Calculations on LiMnPaS4 (Imma) with r2SCAN yield a nearest neighbours (Li–S) of 2.50 Å, a nearest neighbours (Mn–S) of 2.58 Å and a nearest neighbours (Pa–S) of 2.59 Å.